Computed values

Within PBEsol, Li2Ba2PAs (P-6m2) (remark: doubtful) is found to have an average high-frequency dielectric constant of 9.469, a κl,avg (300 K) of 2.057 W/mK, a 300 K lattice thermal conductivity (LTC) transverse to the c axis of 2.176 W/mK, an average lattice thermal conductivity of the isotopically pure crystal at 300 K of 2.067 W/mK and an orientationally averaged refractive index in the long-wavelength limit of 3.077. Within HSE06, Ge2S3Se (Pm) is found to have a computed direct band gap of 1.020 eV and a reciprocal of the direction-averaged inverse hole effective mass of 0.472 m₀. AlN (F-43m) (+4.5% uniaxial strain along [001], other dimensions held) was studied in MEAM (force field), where its E_strain equals 17.94 meV/atom and its uniaxial tensile stress (negative in compression) equals 11.94 GPa. Within HSE06, Li2BaGeSe2S2 (Fmm2) (in the unit cell of Li2PbGeSe2S2) (remark: without LO-TO splitting) is found to have a highest Γ-point phonon frequency of 411 1/cm. Within TPSSh, SrBaPCl (P3m1) is found to have a computed band-gap energy of 2.4 eV. Within PBEsol, SrCa3O8 (P2) is found to have an average volume per atom of 13 Å3/atom. HgMg4STe4 (R3m) was studied in PET-MAD-S 1.6 (machine-learned potential), where its bulk modulus B equals 39 GPa. Within HSE06, CdHgZn6Te8 (P3m1) is found to have a computed band-gap energy of 1.3 eV. Within r²SCAN, Pb6S5Se (C2/m) is found to have a lowest zone-centre optic mode frequency (negative when imaginary) of 24.51 1/cm. Bi4Sb2S3 (P-3m1) (+2.25% (0001) biaxial strain) was studied in DD-r²SCANH, where its computed direct band gap equals 0.829 eV. Within MACE-MPA-0 (machine-learned potential), Cd2Hg2SeTe3 (P3m1) (remark: without LO-TO splitting) is found to have a highest Γ-point phonon frequency of 158 1/cm. Within r²SCAN, YBO2S (Cmc21) is found to have an average volume per atom of 18 Å3/atom. Ba2ScAuO6 (Fm-3m) was studied in MACE-MPA-0 (machine-learned potential), where its average volume per atom equals 14 Å3/atom. D019 MoIr3 ((11-20) biaxial strain, ε∥ = +2.4%, ε⊥ = 0) was studied in PBEsol, where its lowest zone-centre optic mode frequency (negative when imaginary) equals 94.79 1/cm. Within r²SCAN, SnSi3 (R3m) (in the unit cell of GeSi3) is found to have an average nearest-neighbor distance ⟨dNN⟩ of 2.339 Å and an avg. NN distance at the Sn site (4 neighbors) of 2.449 Å. Within LDA, LaCoAl6 (P4/mmm) is found to have a formation energy from the elements of -0.4 eV/atom. Within r²SCAN+D3(BJ), lanthanum sulfide iodide (LaSI) (R-3m) (remark: doubtful: two programs disagree under rev-vdW-DF2) is found to have a length of lattice vector c of 32.89 Å. Within PET-MAD-S 1.6 (machine-learned potential), KLiBe2As2 (P-3m1) is found to have an isotropic shear modulus μ (Hill approximation) of 37.62 GPa, a VRH Young's modulus of 89.84 GPa, a stiffness matrix element C11 of 154.0 GPa, a stiffness matrix element C12 of 32.04 GPa, a stiffness matrix element C13 of 12.21 GPa and a stiffness matrix element C33 of 64.46 GPa. Within r²SCAN, GaAl2AsN2 (P3m1) is found to have a mass per unit volume of 4.338 g/cm³, an average nearest-neighbor distance ⟨dNN⟩ of 2.039 Å, a cell parameter a of 3.177 Å, a length of lattice vector c of 19.84 Å and an avg. NN distance at the N site (4 neighbors) of 1.926 Å. GaAl3As2Sb2 (Cm) was studied in PET-OMAD-S (machine-learned potential), where its bulk modulus B equals 56 GPa. Within PET-OMAD-S (machine-learned potential), HfPdSi (Pnma) is found to have a formation energy from the elements of -1.0 eV/atom. D022 VAl3 (I4/mmm) (+1% biaxial strain in the (110) plane, other dimensions held) was studied in PBEsol (remark: without LO-TO splitting), where its highest Γ-point phonon frequency equals 391 1/cm. Th4Si3GeSe4 (C2/m) was studied in r²SCAN, where its mass per unit volume equals 8.138 g/cm³, its average nearest-neighbor distance ⟨dNN⟩ equals 2.957 Å, its cell parameter a equals 5.682 Å, its b lattice parameter equals 17.71 Å, its length of lattice vector c equals 5.682 Å and its β (conventional cell) equals 90.18 °. Within PET-MAD-S 1.6 (machine-learned potential), Ba2Zn2AsSbF2 (P4mm) is found to have a lowest zone-centre optic mode frequency (negative when imaginary) of 63.81 1/cm.